DFT results

[DFT (r2SCAN)] Ti2NbSi6 (C222, #21): perceptual lightness L* = 75, a* coordinate in CIELAB color space = -2, CIELAB yellow-blue coordinate b* = 1, CIELAB chroma C* = 2
[DFT (r2SCAN)] HfZr2In (P4/mmm, #123): perceptual lightness L* = 80, a* coordinate in CIELAB color space = 2, CIELAB yellow-blue coordinate b* = 3, CIELAB chroma C* = 4
[r²SCAN+rVV10] PdIr3Se8 (C2/m, #12): perceptual lightness L* = 72, a* coordinate in CIELAB color space = -1, CIELAB yellow-blue coordinate b* = 5, CIELAB chroma C* = 5
[DFT (r2SCAN)] MnCuZn2 (Fm-3m, #225): perceptual lightness L* = 78, a* coordinate in CIELAB color space = 10, CIELAB yellow-blue coordinate b* = 28, CIELAB chroma C* = 30
[DFT (r2SCAN)] Au5GaSb (P4/mmm, #123): perceptual lightness L* = 88, a* coordinate in CIELAB color space = 0.00, CIELAB yellow-blue coordinate b* = 6, CIELAB chroma C* = 6
[r²SCAN+rVV10] Ba2PdAl (R3m, #160): perceptual lightness L* = 82, a* coordinate in CIELAB color space = -1, CIELAB yellow-blue coordinate b* = 11, CIELAB chroma C* = 11
[DFT (r2SCAN)] Cu2AgAu (P4/mmm, #123): perceptual lightness L* = 86, a* coordinate in CIELAB color space = 3, CIELAB yellow-blue coordinate b* = 13, CIELAB chroma C* = 14
[DFT (r2SCAN)] Ag5GaAl6 (C2/m, #12): perceptual lightness L* = 89, a* coordinate in CIELAB color space = 3, CIELAB yellow-blue coordinate b* = 0.00, CIELAB chroma C* = 4
[DFT (r2SCAN)] Hf3Co2Ir (P4/mmm, #123): perceptual lightness L* = 71, a* coordinate in CIELAB color space = 1, CIELAB yellow-blue coordinate b* = -4, CIELAB chroma C* = 4
[DFT (r2SCAN)] V5W5Mo2 (C2/m): perceptual lightness L* = 80, a* coordinate in CIELAB color space = 1, CIELAB yellow-blue coordinate b* = 1, CIELAB chroma C* = 1
[DFT (r2SCAN)] Sr4Ag (Pm-3m): perceptual lightness L* = 87, a* coordinate in CIELAB color space = -1, CIELAB yellow-blue coordinate b* = 13, CIELAB chroma C* = 13
[DFT (r2SCAN)] ZrMn2Ge2 (I4/mmm, #139): perceptual lightness L* = 76, a* coordinate in CIELAB color space = 0.00, CIELAB yellow-blue coordinate b* = 5, CIELAB chroma C* = 5
[DFT (r2SCAN)] CrAl5 (R-3c, #167): perceptual lightness L* = 84, a* coordinate in CIELAB color space = 0.00, CIELAB yellow-blue coordinate b* = -1, CIELAB chroma C* = 1
[DFT (r2SCAN)] Co2AlSi (P4/mmm, #123): perceptual lightness L* = 69, a* coordinate in CIELAB color space = -2, CIELAB yellow-blue coordinate b* = -6, CIELAB chroma C* = 7
[DFT (r2SCAN)] Ag5SeF4 (I4/m, #87): perceptual lightness L* = 43, a* coordinate in CIELAB color space = -1, CIELAB yellow-blue coordinate b* = -1, CIELAB chroma C* = 2
[DFT (r2SCAN)] Mg3Rh2CuIn3 (P-62m, #189): perceptual lightness L* = 84, a* coordinate in CIELAB color space = 1, CIELAB yellow-blue coordinate b* = 10, CIELAB chroma C* = 10